Simulation summary

Calculations on the barium cerium selenide BaCe2Se3 (P-3m1, #164) with MACE-MPA-0 (machine-learned potential) yield a min. optical phonon freq. at Γ (imag. as negative) of 73.83 cm⁻¹. Calculations on AgNi2Co3 (P4/mmm) with MACE-MPA-0 (machine-learned potential) yield an average volume per atom of 12.2 Å³ per atom. Calculations on Ag3KNa2PSb (R3m, #160) with BEEF-vdW yield an effective mass of electrons of 0.28 m_e. With r2SCAN+SOC, we obtain for gallium(III) arsenide (+6.75% shear strain between [001] and [110]) a strain energy per atom of 19.48 meV per atom and a τ_shear of 4.058 GPa. Calculations on HgO (R3m) with PET-OMAD-S (machine-learned potential) (remark: without LO-TO splitting) yield a highest phonon wavenumber at q = 0 (without LO–TO splitting) of 289 cm⁻¹. Calculations on S4Se2V2Zr (P-3m1, #164) (-2.25% biaxial strain in the (0001) plane, other dimensions held) with r2SCAN+rVV10 (remark: without LO-TO splitting) yield a highest phonon wavenumber at q = 0 (without LO–TO splitting) of 398 cm⁻¹. Calculations on the zinc copper silicide Zn4CuSi (P4/mmm, #123) with DFT-PBEsol yield a min. optical phonon freq. at Γ (imag. as negative) of 73.44 cm⁻¹, a ρ_ph(300 K) in the ab plane of 7.624 μΩ·cm, a 300 K lattice-scattering resistivity along c of 8.746 μΩ·cm, an electron-phonon coupling parameter of 0.414 and a mean free path l_e of conduction electrons at 300 K of 13.86 nm. With DFT-r2SCAN, we obtain for Li5PO (P4/mmm) a mean high-frequency relative permittivity of 4.815 and a static refractive index n(0) averaged over directions of 2.194. Calculations on HfPtSSe3 (P3m1, #156) (+3% biaxial strain in the (0001) plane) with rVV10 (remark: without LO-TO splitting) yield a highest phonon wavenumber at q = 0 (without LO–TO splitting) of 265 cm⁻¹. Calculations on AlAsGa2Sb2 (I-4m2, #119) (-2% uniaxial strain along [110]) with DFT-PBEsol yield an average transverse strain of 0.520 %. Calculations on Mg2CaI6 (C2/m) with optPBE-vdW yield an average volume per atom of 38.1 Å³ per atom. With DFT-PBEsol, we obtain for Na2HgTe2 (P21/m) (on the lattice of In2HgTe2) a calculated band gap of 0.00 eV. Calculations on the magnesium lead tin sulfide MgPb2SnS4 (P2/m, #10) with SCAN+rVV10 yield an average volume per atom of 23.5 Å³ per atom. With DFT-r2SCAN, we obtain for rutile germanium oxide (-2.25% biaxial strain in the (110) plane, other dimensions held) a strain energy per atom of 23.03 meV per atom and an average in-plane stress (tensile positive) of -18.66 GPa. Calculations on Ruddlesden-Popper Fe2O6Sr3 (I4/mmm, #139) (+3% shear strain between [001] and [110]) with DFT-r2SCAN (remark: not the ground state; without LO-TO splitting) yield a highest phonon wavenumber at q = 0 (without LO–TO splitting) of 618 cm⁻¹. With DFT-PBEsol, we obtain for Ti6HfTa2In3 (Cmmm) a min. optical phonon freq. at Γ (imag. as negative) of 33.21 cm⁻¹. Calculations on vanadium aluminium carbide (R-3m, #166) with PET-OMAD-S (machine-learned potential) yield an average volume per atom of 11.8 Å³ per atom. Calculations on the lithium cadmium tin telluride Li2CdSnTe4 (I-4, #82) with SOGGA11 yield an average volume per atom of 34.1 Å³ per atom. Calculations on AgAlSiTe4 (I-4, #82) with DFT-PBEsol yield a bulk elastic modulus of 34 GPa. With PET-OMAD-S (machine-learned potential), we obtain for Al4As4GaSb (Imm2, #44) a G_VRH of 33.83 GPa, a modulus of elasticity (Hill average) of 85.78 GPa, a ν_VRH of 0.268, a Vickers hardness (empirical model) of 5.109 GPa, a longitudinal acoustic velocity (polycrystalline average) of 5.077 km/s and a shear sound speed (polycrystalline) of 2.859 km/s. With DFT-r2SCAN, we obtain for the cesium potassium rubidium fluoride CsKRb3F5 (Cm, #8) a crystal density of 3.850 g/cc, an average nearest-neighbor distance ⟨d_NN⟩ of 2.755 Å, an a-axis length of 13.28 Å, a unit-cell edge length b of 3.988 Å, a unit-cell edge length c of 9.796 Å and a cell angle beta (conventional cell) of 119.5 degrees. With DFT-HSE06, we obtain for the hafnium tin oxide Hf3SnO8 (P-43m, #215) a calculated smallest direct gap of 5.803 eV. Calculations on Sn2SeS (I41/amd) with DFT-PBEsol (remark: without LO-TO splitting) yield a highest phonon wavenumber at q = 0 (without LO–TO splitting) of 168 cm⁻¹. With r2SCAN+SOC, we obtain for KRbLaYTe4 (P2/m) (-0.8% biaxial strain in the (001) plane) an average volume per atom of 38.3 Å³ per atom.